{"formula": "Al2NiRu", "sg": "No. 123", "case": "-3% biaxial strain in (001), no Poisson relaxation", "xc": "PBEsol", "density of states within about 0.2 eV of the Fermi level [states/eV per atom]": 0.334, "mean Fermi velocity [10⁵ m/s]": 5.583, "energy relative to the unstrained cell [meV/atom]": 34.04, "mean in-plane stress, positive in tension [GPa]": -15.36}
{"formula": "ZnMn2CdTe4", "sg": "No. 160", "case": "uniaxial strain ε = +1.6% along [11-20]", "xc": "PBE", "lattice constant a [Å]": 4.512, "lattice constant c [Å]": 43.90, "density [g/cm³]": 5.078, "mean distance to the nearest neighbour [Å]": 2.735, "shortest distance from Zn to its first shell of neighbours [Å]": 2.686, "longest distance from Zn to its first shell of neighbours [Å]": 2.755}
{"formula": "Re3V3Pt2", "sg": "P-6m2", "xc": "PET-OMat-S (machine-learned potential)", "remark": "without LO-TO splitting", "highest zone-center phonon [cm⁻¹]": 244}
{"formula": "ordered Sc0.5In0.5N", "sg": "No. 166", "case": "biaxial ε∥ = +0.75%, (0001) plane", "xc": "PET-OMat-S+D3(BJ) (machine-learned potential)", "remark": "without LO-TO splitting", "highest zone-center phonon [cm⁻¹]": 558}
{"formula": "nickel monosilicide", "sg": "No. 198", "case": "at the lattice parameters of RuSi", "xc": "PBE", "density of states within about 0.2 eV of the Fermi level [states/eV per atom]": 0.413, "shear modulus (Hill average) [GPa]": 23.80, "Young's modulus (Hill average) [GPa]": 56.35, "elastic constant C11 [GPa]": 41.80, "elastic constant C12 [GPa]": 23.62, "elastic constant C44 [GPa]": 44.32, "experiment": "NiSi (Pnma): Young's modulus 132 GPa (average in polycrystalline thin film)"}
{"formula": "SnSi11", "sg": "No. 115", "xc": "PET-OMat-S (machine-learned potential)", "bulk modulus [GPa]": 80}
{"formula": "Ta2Nb4CN2", "sg": "C2", "case": "+1% uniaxial strain along [001], other dimensions held", "xc": "r²SCAN", "mean distance to the nearest neighbour [Å]": 2.171, "shortest distance from Nb to its first shell of neighbours [Å]": 2.175, "longest distance from Nb to its first shell of neighbours [Å]": 2.186}
{"formula": "Al4TeSe2S", "sg": "P3m1", "xc": "LDA", "computed smallest direct gap [eV]": 1.233}
{"formula": "BiNbLi2O6", "sg": "No. 148", "xc": "HSE06@PBE", "computed smallest direct gap [eV]": 2.753}
{"formula": "CoPtRuMn", "sg": "No. 99", "xc": "PBEsol", "remark": "not the ground state", "magnetic moment [μB per atom]": 1.2}
{"formula": "BiSnAu10", "sg": "No. 5", "case": "uniaxial strain ε = +0.8% along [100]", "xc": "PBE", "density of states within about 0.4 eV of the Fermi level [states/eV per atom]": 0.315, "energy relative to the unstrained cell [meV/atom]": 0.202, "uniaxial stress, positive in tension [GPa]": 0.463}
{"formula": "Te2MoO9", "sg": "No. 123", "xc": "PET-OMat-S (machine-learned potential)", "volume [Å³ per atom]": 14}